{"compound": "amorphous ternary oxide containing indium and zinc in a mole ratio of 5 to 1", "system": "O atom (bonded to 4 In; 3.58 Å from the defect) at interstitial H (charge +1; as a hydroxyl; nearest metals In at 2.6 Å, In at 2.7 Å, In at 2.8 Å, In at 2.9 Å and In at 3.0 Å)", "method": "LAK on r2SCAN geometries", "remark": "such values missed their lab check; a learned potential made the glass", "quadrupole coupling C_Q of ¹⁷O [MHz]": 1.59}
{"compound": "elementary step NbBr5* → NbBr4* + Br* on NbSi2(10-12) (Si termination) with CH3 pre-adsorbed at 6.5 per nm²", "system": "surface cell area 1.53 nm²", "method": "harmonic transition-state theory on r2SCAN+rVV10//rev-vdW-DF2", "remark": "the same calculation in rev-vdW-DF2 missed its lab check on clean surfaces' barriers; the barrier may be far too high, as the path may not begin at the reactant's lowest pose; the surface itself rearranges; the layer rearranges into a higher form than its reference, and a lower one may exist; may include a further rebuilding of the surface; any barrier to entering the layer is left out; only an estimate, as no saddle converged; may be too fast, as any rise to the separated fragments isn't counted", "log10 of the reaction probability per collision from the gas (300 °C, if the layer doesn't block it)": -4.9}
{"compound": "the reaction NH3* + Cl* → NH2* + HCl* on Si/Ti-terminated Ti5Si3(0001)", "method": "rev-vdW-DF2", "remark": "this method missed its lab check; the program warned about an electronic state", "activation barrier from the separately adsorbed reactants [eV]": 2.38}
{"compound": "amorphous Al2SiO5", "system": "one Kr atom, at one cell's lowest site, centred 2.42 Å from the nearest atom of the undisturbed glass, closest contact Kr to O 2.79 Å", "method": "rev-vdW-DF2 on r2SCAN+rVV10 geometries", "remark": "not checked against measurements; a learned potential made the glass; bonds of the glass change", "solution energy (from the free gas, negative if bound) [eV]": 0.66}
{"compound": "an As vacancy near the interface of pseudomorphic In0.5Al0.5As on In0.5Ga0.5As(001)", "system": "5.1 Å into the In0.5Al0.5As from interface 1, at a site bonded to 2 Al + 2 In", "method": "DFT (r2SCAN)", "remark": "one site in one model; one charge is only metastable; includes a wider rearrangement of the stack; the same calculation in HSE06 missed its lab check", "transition level above valence band of In0.5Ga0.5As (-1/-2) [eV]": 1.03}
{"compound": "bulk CuCl crystal", "space_group": "F-43m", "system": "etch reaction CuCl(s) + PEt3(g) → CuCl(PEt3)(g)", "method": "rev-vdW-DF2//r2SCAN+rVV10", "remark": "only r2SCAN+rVV10 has a lab check's verdict", "overall reaction energy per atom removed [eV]": -0.26}
{"compound": "Zr2Al2O7 (amorphous)", "system": "reaction Al-O + HCl → Al-Cl + H-O of one molecule with one Al-O bond, scission of one typical 1.81 Å bond, first shell of attacked Al: 5 O, of departing O: 1 Al + 2 Zr, O-centered angles involving this bond 101° and 125°", "method": "PBE0-D3(BJ) on r2SCAN+rVV10 geometries", "remark": "a learned potential made the glass; the molecule falls apart with no barrier; the attacked bond doesn't fully break", "calculated gap of the cell at Γ (in the product) [eV]": 5.55}
{"compound": "formation of Mo(NH2)I3* and I* from Mo(NH2)I4* on the Mo/N-terminated β-Mo2N(001) slab", "method": "optB88-vdW//rev-vdW-DF2", "remark": "this method puts whole depositions too far uphill; close to its periodic image, so may depend on the cell's size; the program warned about an electronic state", "reaction energy (each species adsorbed separately) [eV]": -1.20}
{"compound": "gaseous HNO3", "system": "name: nitric acid", "method": "binary-encounter-Bethe (BEB) theory on G0W0 levels//ωB97X-D3(BJ)", "remark": "this method missed its lab check", "peak total electron-impact ionization cross section [Å²]": 6.30}
{"compound": "HfZrO4", "space_group": "Pc", "system": "C on O's site next to Ga on Hf's site, polar orthorhombic phase, Hf and Zr in alternate (001) planes, charge +1, on the O site with 2 Hf at 2.12 to 2.24 Å and 2 Zr at 2.15 to 2.26 Å, atom: Zr with 6 O at 2.03 to 2.27 Å and 1 C at 2.36 Å, 2.3 Å from the defect", "method": "r2SCAN ΔSCF", "remark": "such values missed their lab check, which had only other elements", "core-level Zr 3d binding-energy shift (relative to the perfect crystal) [eV]": -0.61, "initial-state part of the Zr 3d shift (relative to the perfect crystal) [eV]": -0.34, "final-state (screening) part of the Zr 3d shift (relative to the perfect crystal) [eV]": -0.27}
{"compound": "amorphous Hf2Si2O5N2", "system": "reaction Si-O + HBr → Si-Br + H-O of one molecule with one Si-O bond, at one 1.6 Å bond picked for a low transition state and for a low product, with the attacked Si bonded to 3 O and 1 N, and the leaving O to 1 Si and 1 Hf at an angle of 137° to the bond", "method": "PBE0-D3(BJ) on r2SCAN+rVV10 geometries", "remark": "not checked against measurements; a learned potential made the glass; other bonds change too; the search is unsure in glasses with a metal", "energy of the molecule beside the bond before it reacts (relative to the free gas and the empty glass) [eV]": 0.34}
{"compound": "the reaction O2* → 2 O* on Si-terminated tetragonal WSi2(112) precovered with 12.9 O per nm²", "system": "1.24 nm² cell", "method": "harmonic transition-state theory on r2SCAN+rVV10//rev-vdW-DF2", "remark": "the same calculation in rev-vdW-DF2 missed its lab check on clean surfaces' barriers; the surface itself rearranges; the layer rearranges into a higher form than its reference, and a lower one may exist; may include a further rebuilding of the surface; any barrier to entering the layer is left out", "log10 of the reaction probability per collision from the gas (300 °C, if the layer doesn't block it)": 0.0}
{"compound": "HI* dissociation into H* and I* on Cl-covered Ru(0001) (6.9 Cl atoms nm⁻²)", "system": "surface cell area 1.02 nm²", "method": "harmonic transition-state theory on optB88-vdW//rev-vdW-DF2", "remark": "the same calculation in rev-vdW-DF2 missed its lab check on clean surfaces' barriers; any barrier to entering the layer is left out", "log10 of the reaction probability per collision from the gas (300 °C, if the layer doesn't block it)": -1.3}
{"compound": "aqueous Y-O scission with the HF/H3O⁺ pair as the etchant (YCl2(H2O)-OY(OH)2(H2O) cluster for Y2O3)", "system": "with 3 extra waters treated explicitly, 1 mol L⁻¹ preassembled etchant, metal first coordinates the incoming group", "method": "ωB97M-V/C-PCM//B3LYP-D4", "remark": "this method missed its lab check; the change with temperature is unreliable; the metal has fewer neighbors than in many solids, so may react far more easily than its film; the metal may hold too few waters; ωB97M-V's barriers on metals are below measured ones; forms with a further bridge, which can be much lower, were left out", "log10 of the Eyring rate per bond in s⁻¹ (80 °C, 1 mol/L of preassociated etchant)": 9.6}
{"compound": "alpha-Al2O3", "system": "molybdenum atom occupying an aluminum lattice site, q = +2, S = 1/2, approximately C1 symmetry", "method": "hybrid DFT (HSE06)", "net spin on all the Al atoms [electrons]": 0.02, "net spin on all the Mo atoms [electrons]": 0.78, "net spin on all the O atoms [electrons]": 0.20}
{"compound": "amorphous In-Ga-Zn oxide (In:Ga:Zn = 3:1:1)", "system": "O atom (bonded to 3 In at 2.07 to 2.16 Å), defect-free, quenched sample 8", "method": "LAK on r2SCAN geometries", "remark": "such values missed their lab check; a learned potential made the glass", "quadrupole coupling C_Q of ¹⁷O [MHz]": 3.56}